SiO2 on Si(001) under 1.5% biaxial compression, mean line of the regular Si atoms inside the Si in a stack; PBEsol on HSE06 geometries (remark: one small model of the interface; the frozen core made Si's shifts 12% too large in test molecules); RMS deviation of per-atom initial-state Si 2p shifts from their mean: 0.08 eV